We ran HISS on an O vacancy near the interface of HfO2/SiO2 on Si(110) (0.4 Å into the amorphous SiO2 from interface 3, the second interface of SiO2 with HfO2, total charge 0, reaction: Si-Si + H2 → Si-H + H-Si) (remark: one path at one site in one model; not checked against measurements) and found that its backward barrier is 2.80 eV.
We ran PBEsol on HSE06 geometries on F substituting for O paired with Ti substituting for Hf in baddeleyite-type hafnia (charge 0, spin 1/2, on the O site with 3 Hf at a mean 2.08 Å, about C1 symmetry, nucleus: F with 2 Hf at 2.12 to 2.24 Å and 1 Ti at 2.21 Å, part of the defect, 2.21 Å from the atom with the most spin) and found that its net spin within the atom's Voronoi cell is 0.022 electrons.
We ran DD-RSH-CAM on Ir substituting for Ti in PZT 50/50 (Pb2ZrTiO6) (space group R3m, No. 160) and found that its photoluminescence linewidth at room temperature for recombination of a conduction-band electron with the defect in charge state 0 is 0.63 eV.
When vacancy-assisted Hf migration in Ru2Al3 (space group I4/mmm, No. 139) (starting from an Hf_Ru–V_Ru pair, whose minimum-energy arrangement puts Hf on the Al sublattice) is calculated with PBEsol on r2SCAN geometries (remark: the same calculation in r2SCAN missed its lab check; an upper bound), the activation energy of diffusion at a fixed vacancy concentration is 2.89 eV.
When N substituting for O paired with Sc substituting for Hf in HZO (HfZrO4) (space group Pc, No. 7) (C1-symmetry defect of charge +2 at a 3-fold coordinated oxygen site, polar orthorhombic structure with alternating (001) layers of hafnium and zirconium) is calculated with HSE06 at r2SCAN's lattice, the average distance between the defect N atom and 2 neighboring O atoms is 1.441 Å.
When the reaction Si-O + H2O → Si-OH + H-O of one molecule with one Si-O bond in glassy TiSi2O6 (one site chosen for a low-lying TS, bond length 1.61 Å, attacked Si neighbors: 4 O, leaving O neighbors: 1 Si + 2 Ti, angles to the bond: 111°, 138°) is calculated with PBE0-D3(BJ) on r2SCAN+rVV10 geometries (remark: a learned potential made the glass; the attacked bond doesn't fully break), the calculated Γ-point band gap of the cell at the transition state is 5.76 eV and the calculated band gap E_g of the simulation cell (Γ point, product) is 5.70 eV.
When interstitial hydrogen near the GeO2/Ge(001) heterointerface (0.3 Å into the amorphous GeO2 from interface 2, bonded to 1 O at charge +1, bonded to 1 O at charge -1, Fermi level at the VBM of Ge, against H2 molecules) is calculated with HISS (remark: one site in one model; not checked against measurements), the formation energy, charge state +1 is -0.13 eV.
We ran ωB97M-V//ωB97X-D3(BJ) on the gas-phase dissociative ionization e⁻ + TiPh(OMe)3 → Ti(OMe)3⁺ + Ph + 2 e⁻ (remark: not checked against measurements) and found that its thermodynamic energy threshold E_thr at 0 K is 9.54 eV.
We ran B3LYP-D4/C-PCM on the first transition state encountered when HF and H3O⁺ jointly cleave the W-O bond of WO2(OH)-OWO2OH (a cluster representing WO3) in aqueous solution (3 further explicit waters, etchant at 1 mol/L, its parts already together, a path on which the metal first binds the new group; at this point: W-F forms and H transfer) and found that its imaginary-mode frequency ν_i (magnitude) is 58 1/cm.
We ran harmonic transition-state theory on RPBE//rev-vdW-DF2 on the elementary step Si3H8* → SiH3SiH2* + SiH3* on CoSi(100) (Co/Si termination) precovered with 2.6 acetylacetonate per nm² (1.56 nm² cell, acac: acetylacetonate) and found that its log10(k_rev/s⁻¹) at 300 °C, per site at unit coverages is 5.5 and its log10 of the unblocked reaction probability per gas-surface encounter at 300 °C (no blocking by the layer) is -14.6.
When an O atom (neighbours Zn at 1.97 Å (which has 5 O), Ga at 1.98 Å (5 O), In at 2.24 Å (5 O), In at 2.41 Å (5 O)) in amorphous In-Ga-Zn-O (In:Ga:Zn = 2:3:1) (pristine, quenched model 4) is calculated with r2SCAN (remark: not checked against measurements; a learned potential made the glass), the initial-state oxygen 1s core-electron binding energy minus its mean value in the film without defects is -0.46 eV.
When the reaction MoH2Cp2* → MoH2(Cp)* + (Cp)* on Si-terminated Mo5Si3(110) is calculated with rev-vdW-DF2 (remark: this method missed its lab check; the saddle has no imaginary mode on a rigid slab; DFT didn't follow the whole path), the intrinsic activation energy of the surface step, from the adsorbed reactant is 0.31 eV and the TS energy vs. gas-phase reactant is -1.27 eV.
When Ta diffusion along the (11-22)[1-100] symmetric tilt grain boundary in hcp Ru is calculated with PBEsol (remark: the same calculation in r2SCAN missed its lab check), the Arrhenius activation energy for diffusion along [1-100], including any point-defect formation term is 4.51 eV, the Arrhenius activation energy for diffusion along [11-2-3], including any point-defect formation term is 3.91 eV, the activation energy difference relative to bulk diffusion, along the easiest direction is -1.45 eV and the effective boundary activation energy with segregation, Q_gb + E_seg, minus the bulk activation energy (lowest-Q direction) is -1.82 eV.
When K on Al's site in wurtzite AlN (space group P63mc) (charge +1, spin 3/2, about C3v symmetry, nucleus: N with 3 Al at 1.89 to 1.91 Å and 1 K at 2.33 Å, with the most spin, mean of 3 alike) is calculated with HSE06 (remark: a state with opposed spins is lower; the ground state is unsure), the p-projected spin magnetization within the atom's PAW sphere is 0.523 electrons.
We ran binary-encounter-Bethe (BEB) theory on G0W0 levels//ωB97X-D3(BJ) on gaseous IrCp(NCMe) (name: (acetonitrile)(cyclopentadienyl)iridium) (remark: not checked against measurements) and found that its electron-impact TICS at 8 eV is 0.0459 Å², its electron-impact TICS at 10 eV is 1.24 Å², its electron-impact TICS at 12 eV is 2.86 Å², its electron-impact TICS at 15 eV is 5.84 Å², its electron-impact TICS at 20 eV is 11.5 Å² and its electron-impact TICS at 30 eV is 19.3 Å².
When in-plane diffusion of Si in the Σ = 7 (321)[-111] symmetric tilt grain boundary of Al (fcc) is calculated with PBEsol (remark: the same calculation in r2SCAN missed its lab check), the E_m(Si_Al–V_Al) along [-111] is 0.58 eV, the E_m(Si_Al–V_Al) along [1-45] is 0.58 eV, the Si interstitial(cy) migration barrier along [-111] is 0.88 eV and the Si interstitial(cy) migration barrier along [1-45] is 0.88 eV.
When Si2H6 decomposition (Si2H6* → 2 SiH3*) on Si-terminated CoSi2(111) predosed with 6.3 CH2CHCH2 per nm² (simulation cell of 1.12 nm² in the surface plane) is calculated with RPBE//rev-vdW-DF2 (remark: the surface itself rearranges; the search may have missed a lower arrangement of the layer; no saddle, and the path may rise further), the peak energy of the proposed reaction pathway with respect to the gaseous reactant is 3.12 eV.
When the band of the skeletal bend at CH bonded to two C and Hf (the 2nd highest in wavenumber of 3 such; 2 modes per cell) at the reacting site after the step Si-H* + Hf(MeCp)2Me(OMe) → Si-Hf(MeCp)2(OMe)* + CH4 on Si(100)-(2×1), with one H on each dimer atom (1.2 nm² cell) is calculated with PBEsol (remark: not checked against measurements; the product may have lower forms; rough, from few k-points), the integrated IR absorption intensity per cell, summed over both in-plane polarisations is 26 km/mol.
We ran DD-RSH-CAM on interstitial Mn in hexagonal molybdenum disilicide and found that its shortest Mn–Si separation, defect charge +1 is 2.13 Å and its shortest Mn–Si separation, defect charge -1 is 2.08 Å.
When Pb substituting for Zr in monoclinic zirconium dioxide (charge +1, spin 1/2, about C1 symmetry, nucleus: O with 2 Zr at 2.07 to 2.18 Å and 1 Pb at 2.11 Å, 3.03 Å from the atom with the most spin) is calculated with r2SCAN on HSE06 geometries (remark: in a test radical the isotropic part was over 25% off the all-electron value), the isotropic hyperfine interaction with the oxygen-17 nucleus is -1.68 MHz and the axial component of the ¹⁷O hyperfine tensor, (A∥ − A_iso)/2 is -3.83 MHz.
When Ir substituting for Ge in tetragonal germania (charge +1, spin 1, about D2h symmetry, nucleus: Ge with 6 O at 1.85 to 1.92 Å, 2.94 Å from the atom with the most spin, mean of 2 alike) is calculated with DD-PBE0 on HSE06 geometries, the ⁷³Ge NQCC (eQV_zz/h) is 21.0 MHz and the net spin within the atom's Voronoi cell is -0.003 electrons.
We ran ωB97M-V/SMD//B3LYP-D4 with 12 explicit outer waters and a learned potential's vibrations on the aqueous conversion of [Y(C6H4O2)2(H2O)4]⁻ (dodecahedral, singlet, ligand bound by 4 phenolic O) to [Y(C6H4O2)2(H2O)3]⁻ (pentagonal bipyramidal, singlet, ligand bound by 4 phenolic O) (balanced by liquid water; ligand, in any protonation state: catecholate) (remark: not checked against measurements; unsure by about 10 kJ/mol) and found that its standard free energy change ΔG° at 25 °C is 8.0 kJ mol⁻¹.
When interstitial O near the interface of amorphous HfO2 on amorphous Al2O3 (0.3 Å into the amorphous Al2O3 from interface 2, bonded to 2 Al + 1 Hf at charge 0, bonded to 2 Al + 1 Hf at charge -2) is calculated with HISS (remark: one site in one model; a metastable level in HSE06; includes a wider rearrangement of the stack; the defect moves or rebonds away from this site; not converged with the cell's size; the same calculation in HSE06 missed its lab check), the E_t − E_v (-1/-2), a-HfO2 is 1.73 eV.
We ran r2SCAN on Y substituting for Ti in Ti2CN (space group I41/amd, No. 141) (ordered phase of the alloy) (remark: not checked against measurements) and found that its heat of solution of yttrium (references: bulk Y and bulk Ti) is 2.35 eV.
We ran PBEsol ΔSCF on r2SCAN geometries on Y on Al's site next to interstitial H in alpha-Al2O3 (space group R-3c) (charge +1, atom: Y with 7 O at 2.04 to 3.06 Å, part of the defect) (remark: such values missed their lab check, which had only other elements) and found that its ΔE_B(Y 3d) relative to Y_Al (q = 0) is 0.64 eV.
We ran r2SCAN + one-dimensional multiphonon theory with HSE06 coupling on Sb on Y's site in cubic Y2O3 (space group Ia-3) (on the Y site with 6 O neighbours at a mean 2.28 Å, net spin 0 μB at charge +2 and 1 μB at charge +1) (remark: one charge is never the lowest (negative U); from an extrapolated curve; near or past the s-wave limit, so it only shows fast capture; such values missed their lab check badly, and real capture can be far faster) and found that its direct MPE electron capture cross section at room temperature (initial charge +2) is 2.4e-13 cm².
When the gas-phase dissociation Cr(CO)5(SMe2) → Cr(CO)4(SMe2) + CO is calculated with r2SCAN-D4//ωB97X-D3(BJ) (remark: not checked against measurements), the D_0 is 1.73 eV.
When an ordered monolayer of the alkyne C8H6 (R-C≡CH → RCC* + ½ H2, R = phenyl) on bare Co(0001) (4.76 molecules per nm², 2 per cell) is calculated with optB88-vdW on rev-vdW-DF2 geometries (remark: this kind of calculation missed its lab check; such changes were mostly too negative; noisy by about 0.05 eV), the work function shift ΔΦ on coating is -1.32 eV.
When H2* → 2 H* on MeCp-precovered Rh(111) (2.5 MeCp nm⁻²) (simulation cell of 1.57 nm² in the surface plane) is calculated with harmonic transition-state theory on rev-vdW-DF2 (remark: this method missed its lab check on clean surfaces' barriers; no saddle, as the path falls straight to the products), the log10(k_rev/s⁻¹) at 300 °C, per site at unit coverages is 6.9.
We ran r2SCAN with semicore states on a Zn atom (bonded to 4 O at 1.94 to 1.99 Å) (the lower in coupling of 2 such) in amorphous In-Ga-Zn-O (In:Ga:Zn = 5:1:6) (pristine, quenched model 7) (remark: such values missed their lab check; a learned potential made the glass) and found that its C_Q(⁶⁷Zn) is 13.4 MHz.
When Si migration by the vacancy mechanism in RhAl (space group Pm-3m) (starting from Si on Rh's site and a vacancy of Rh, whose lowest pair has Si moved to Al's site) is calculated with optB86b-vdW on r2SCAN geometries (remark: not checked against measurements; a lower resting form in this method isn't counted; the host rearranges differently round the pair and the lone vacancy), the solute–vacancy binding enthalpy at 0 K (positive when the pair is bound) is 0.02 eV.
When antisite Si on the Hf sublattice in hafnon (hafnium silicate) (spin state with total moment 1 μB for defect charge +1 and 0 μB for defect charge 0) is calculated with r2SCAN (remark: the same atoms are lower as another defect; from an extrapolated curve; such values missed their lab check), the relaxation energy in charge state +1, from the equilibrium geometry of charge state 0 is 0.56 eV and the Huang–Rhys factor in charge state +1, starting from the geometry of charge state 0 is 13.